1. a free-standing (001) film of 6 cation layers cut from polar orthorhombic (Pca21) HfO2, polar axis c, 1×2 cell, with 2 × (OH⁻ added on the positive face and H⁺ added on the negative face), doped with 1 N for O and 1 F for O per 52 Å² cell, dopants in the outermost cation layer at the polarization's positive face: one-shot HSE06 on r²SCAN+rVV10 orbitals and geometries (remark: not checked against measurements; includes a lasting rearrangement of the host) solution energy (taking up HF and NH3 and giving off H2O) 0.596 eV per N
2. a free-standing (-111) film of 6 cation layers cut from monoclinic (P21/c) Hf0.5Zr0.5O2, Hf and Zr in alternate planes, bare, doped with 2 N for O and 1 O vacancy per 44 Å² cell, dopants in the outermost cation layer: one-shot HSE06 on r²SCAN+rVV10 orbitals and geometries (remark: not checked against measurements) solution energy (taking up NH3 and giving off H2O) 2.526 eV per N